Simulation summary

r2SCAN+D4 gives rhombohedral Ge₂Te₃ (R3̄) a formation energy of -0.04 eV per atom. r²SCAN gives tetragonal LaAl₃Si₄ (P4̄m2) a formation energy of -0.01 eV per atom. r²SCAN gives orthorhombic calcium gallate (Pnma) a formation energy of -2.44 eV per atom. r2SCANh predicts that LuAu2ScS4 (Pmc21) has a formation energy of -1.44 eV per atom. r²SCAN gives monoclinic Li₂Ni₉Si₃O₁₆ (Cm) a formation energy of -1.82 eV per atom. r2SCAN+U gives trigonal Cs₄Li₃Fe₂Cr₃O₁₆ (P3) a formation energy of -1.94 eV per atom. r²SCAN predicts that monoclinic SrRh₂Bi₂ (P2₁/m) has a formation energy of -0.47 eV per atom. HSE gives orthorhombic BaLaNb₂O₃N₃ (Pmc2₁) a formation energy of -2.17 eV per atom. r2SCAN+rVV10 predicts that Os2O3Br4 (Pmmm) has a formation energy of -0.65 eV per atom. GGA-PBEsol gives rhombohedral Y₄Rh₃ (R3̄m) a formation energy of -0.72 eV per atom. r²SCAN gives rhombohedral Al₃Ge₂Sb₃ (R3m) a formation energy of -0.15 eV per atom. r²SCAN predicts that rhombohedral Fe₃Co₄ (R3̄) has a formation energy of -0.18 eV per atom. r²SCAN predicts that DyCu2Ga3 (P6/mmm) has a formation energy of -0.43 eV per atom. HSEsol predicts that monoclinic KAgTa₂Si₄O₁₄ (Pc) has a formation energy of -2.77 eV per atom. r2SCAN+U gives monoclinic Ca₂FeMo₃O₁₂ (C2/c) a formation energy of -2.36 eV per atom. HSE predicts that tetragonal zinc gallium telluride (I4̄2m) has a formation energy of -0.49 eV per atom.